Simulation summary

DFT (r2SCAN) run on monoclinic Ga15RuSi16O48 (space group Cm) (remark: the magnetic order is undecided) finished: net magnetic moment = 0.0 μB per atom
DFT (r2SCAN) run on Na2Sr6Ni (space group Fm-3m) finished: net magnetic moment = 0.0 μB per atom
hybrid DFT (HSE06) run on orthorhombic CaAg2SiS4 (space group I222) finished: net magnetic moment = 0.0 μB per atom
DFT (r2SCAN) run on hexagonal GdMgPd (space group P-62m) (remark: the magnetic order is undecided) finished: net magnetic moment = 2.5 μB per atom